Simulation summary

When the (100) surface of W6Mo [No. 139] (7.9 Å film) is calculated with r2SCAN (remark: doubtful: the cells may differ in a second way, such as a distortion that only some of them made, so their differences needn't come from the stated change), the specific surface energy is 4.3 J/m^2.
When the (101) surface of Ti3WNi2 [No. 123] (11.7 Å film) is calculated with SOGGA (remark: doubtful: it includes the strain energy of another functional's geometry), the specific surface energy is 2.8 J/m^2.
When the (010) surface of ZrGe [No. 63] (10.1 Å film) is calculated with HSEsol+SOC (remark: doubtful: it includes the strain energy of another functional's geometry), the specific surface energy is 1.7 J/m^2.
When the (010) surface of Ti2Mo2CN [No. 44] (6.3 Å film) is calculated with PBEsol, the specific surface energy is 2.2 J/m^2.
We ran HISS on the (100) surface of SrAu2ZnSn [No. 119] (8.8 Å film) (remark: doubtful: it includes the strain energy of another functional's geometry) and found that its specific surface energy is 0.8 J/m^2.
We ran PBEsol on the (11-20) surface of BaMgAgGa [No. 160] (4.7 Å film) and found that its specific surface energy is 0.7 J/m^2.
When the (010) surface of InAlTe3 [No. 9] (6.4 Å film) is calculated with PBEsol+D3(BJ) (remark: doubtful: it includes the strain energy of another functional's geometry), the specific surface energy is 0.6 J/m^2.
When the (001) surface of LiO [Pnma] (6.2 Å film) is calculated with r2SCAN+rVV10, the specific surface energy is 1.2 J/m^2.
When the (311) surface of fluorite PaO2 (8.1 Å film) is calculated with SevenNet-l3i5 (machine-learned potential), the specific surface energy is 1.5 J/m^2.
We ran GAM on the (0001) surface of Ti2VMo2 [No. 166] (18.0 Å film) (remark: doubtful: it includes the strain energy of another functional's geometry) and found that its specific surface energy is 3.0 J/m^2.
We ran r2SCAN on the (110) surface of ZrAuZn2 [No. 216] (6.8 Å film) and found that its specific surface energy is 1.4 J/m^2.
When the (101) surface of rutile SnO2 [P42/mnm] (13.3 Å film) is calculated with r2SCAN, the specific surface energy is 1.7 J/m^2.
When the (010) surface of CdZn2Se3 [No. 9] (18.4 Å film) is calculated with LDA (remark: doubtful: it includes the strain energy of another functional's geometry), the specific surface energy is 0.5 J/m^2.
When the (110) surface of Ti7Mn2 [C2/m] (11.5 Å film) is calculated with SevenNet-0 (machine-learned potential), the specific surface energy is 2.1 J/m^2.
We ran r2SCAN on the (010) surface of BeZnS2 [No. 8] (3.6 Å film) and found that its specific surface energy is 0.4 J/m^2.
When the (100) surface of Ti2Ag3 [P4/nmm] (6.7 Å film) is calculated with HSE06 (remark: doubtful: it includes the strain energy of another functional's geometry), the specific surface energy is 1.4 J/m^2.
We ran MS-PBEl on the (101) surface of Rh5Al [No. 123] (10.6 Å film) (remark: doubtful: it includes the strain energy of another functional's geometry) and found that its specific surface energy is 2.4 J/m^2.
We ran MACE-MPA-0 (machine-learned potential) on the (10-10) surface of CuPd6AuSn4 [No. 164] (11.7 Å film) and found that its specific surface energy is 0.8 J/m^2.
We ran LDA on the (110) surface of Ca4Al2N [No. 141] (5.1 Å film) (remark: doubtful: it includes the strain energy of another functional's geometry) and found that its specific surface energy is 1.0 J/m^2.
We ran r2SCAN+D3(BJ) on the (10-10) surface of Sc3CuZn3Si2 [P-62m] (22.1 Å film) and found that its specific surface energy is 2.1 J/m^2.
We ran PBEsol on the (001) surface of PtNi3Si4 [No. 11] (11.3 Å film) and found that its specific surface energy is 2.0 J/m^2.
We ran MACE-MPA-0 (machine-learned potential) on the (111) surface of Rb2PdI6 [Fm-3m] (12.8 Å film) and found that its specific surface energy is 0.0 J/m^2.
When the (10-10) surface of Ag5Cu [P-3m1] (12.3 Å film) is calculated with PBEsol, the specific surface energy is 1.1 J/m^2.
When the (111) surface of NbRh3 [No. 221] (11.1 Å film) is calculated with LDA (remark: doubtful: it includes the strain energy of another functional's geometry), the specific surface energy is 2.8 J/m^2.